With BEEF-vdW, we obtain for an Au dopant on a Pd site in Hf2FePdCu2Al2 [Pmm2] (site fraction 1/4) (remark: doubtful: it includes the strain energy of another functional's geometry) an energy of substitution of 0.64 eV.

Calculations on a Zn dopant on a Ti site in beta-Ti3Au (site fraction 1/24) with PET-OMAD-S (machine-learned potential) yield an energy of substitution of 0.57 eV.

With DFT-PBEsol, we obtain for a Se dopant on an As site (next to 4 Ga) in Ga4BAs5 [I-4] (site fraction 1/15) an energy of substitution of 0.45 eV.

With MACE-MPA-0 (machine-learned potential), we obtain for a Ge dopant on an Al site (12-fold site) in Ti6Ni7Al16 [Fm-3m] (site fraction 1/16) an energy of substitution of 0.24 eV.

With DFT (r2SCAN), we obtain for a Sb dopant on a P site in BeGePAs [Cc] (site fraction 1/8) an energy of substitution of 1.12 eV.

Calculations on a S dopant on a Cl site in Cu2Te2O5Cl2 [P-4] (site fraction 1/8) with r2SCAN+D4 (remark: not the ground state; doubtful: it includes the strain energy of another functional's geometry) yield an energy of substitution of 2.43 eV.

With r2SCAN-L, we obtain for a Hg dopant on an Al site in VAl12 [Im-3] (site fraction 1/24) (remark: doubtful: it includes the strain energy of another functional's geometry) an energy of substitution of 1.06 eV.

Calculations on a Co dopant on a Fe site (next to 8 Al) in ordered FeGa0.25Al0.75 [Pmmm] (site fraction 1/16) with DFT (r2SCAN) (remark: doubtful: it includes the strain energy of another functional's geometry) yield an energy of substitution of -0.89 eV.

With DFT (r2SCAN), we obtain for an In dopant on a Sn site (site 5 of 5) in ordered Sn0.3125Ge0.6875 [Pm] (site fraction 1/10) an energy of substitution of 0.05 eV.

With r2SCAN-L, we obtain for a K dopant on a Rb site in RbPO3 [P2_1/c] (site fraction 1/8) (remark: doubtful: it includes the strain energy of another functional's geometry) an energy of substitution of 0.04 eV.

With DFT-PBEsol, we obtain for a F dopant on an O site (site 3 of 7) in ordered Ge0.2Si0.8O2 [Cm] (site fraction 1/20) an energy of substitution of 2.88 eV.

Calculations on a Ge dopant on a Ga site in Ni2GaO4 [I4_1/amd] (site fraction 1/4) with DFT (r2SCAN) yield an energy of substitution of 0.02 eV.